{"formula": "Al3As2P", "sg": "P3m1", "xc": "r²SCAN", "enthalpy of formation [eV/atom]": -0.7}
{"formula": "Sr₄Mg₂SbAs₃", "sg": "Cm", "xc": "GGA-PBEsol", "enthalpy of formation [eV/atom]": -1.0}
{"formula": "Hf₂ZrTe₅Se", "sg": "Cm", "xc": "optB88-vdW", "enthalpy of formation [eV/atom]": -1.0}
{"formula": "Cs₂RbNbSe₃Te", "sg": "Cm", "xc": "DFT-LDA", "enthalpy of formation [eV/atom]": -1.0}
{"formula": "ZrWGe₂Si₂", "sg": "P4mm", "xc": "revTPSS", "enthalpy of formation [eV/atom]": -0.4}
{"formula": "BeHgZnTe3", "sg": "Imm2", "xc": "LAK", "remark": "doubtful: it includes the strain energy of another functional's geometry", "enthalpy of formation [eV/atom]": -0.3}
{"formula": "RbBa₂SbO", "sg": "P4/mmm", "xc": "DFT-LDA", "enthalpy of formation [eV/atom]": -1.6}
{"formula": "SnGeSTe", "sg": "Pmn2₁", "xc": "DFT-LDA", "enthalpy of formation [eV/atom]": -0.2}